First-principles data

According to G₀W₀@r2SCAN, PbSr₃SeS₃ [P4/mmm] (remark: or more) has a hole mass by G0W0, in the heaviest direction of 50 mₑ.